First-principles data

When Ga3Zn3Sb2AsS3 (Cm) is calculated with r2SCAN+D3(BJ)-ATM, the effective mass of electrons is 0.16 m_0.

We ran r2SCAN+SOC on MgHgC4N4S4 (I-4) and found that its effective mass of electrons is 2.06 m_0.

When Si5GeS12 (C2) is calculated with r2SCAN, the effective mass of electrons is 2.58 m_0.

When CdSrH2O2F2 (Pm) is calculated with PBEsol+D3(BJ), the effective mass of electrons is 0.46 m_0.